Simulation summary

## HfNb5C3N3 (P3m1)
HSE06 hybrid DFT results
density of electronic states g(E) within roughly 0.4 eV on either side of the Fermi level: 0.237 states/eV per atom

## V2Cu (Fmmm)
DFT-LDA results
density of electronic states g(E) within roughly 0.4 eV on either side of the Fermi level: 0.905 states/eV per atom

## Ti3GaC (C2/m), Ta incorporated on the Ti sublattice (next to 1 C), 1-in-18 replacement
MS1 results
density of electronic states g(E) within roughly 0.4 eV on either side of the Fermi level: 0.669 states/eV per atom

## α-elemental chromium, substitutional Cu dopant, 1-in-32 replacement
r2SCAN meta-GGA results
density of electronic states g(E) within roughly 0.4 eV on either side of the Fermi level: 0.690 states/eV per atom